DFT results

[r²SCAN] MgSn(AsO4)2 (C2/m): number of electrons in occupied 4p states per As atom = 1.2, DOS-weighted average of E − E_VBM over occupied As 4p states = -5.12 eV, number of electrons in occupied 2p states per O atom = 5.0, DOS-weighted average of E − E_VBM over occupied O 2p states = -2.93 eV